{"formula": "orthorhombic ordered GaP₀.₂₅As₀.₅Sb₀.₂₅", "sg": "Amm2, #38", "case": "uniaxial strain ε = -2% along [010]", "xc": "PBEsol", "computed band gap Eg [eV]": 0.00}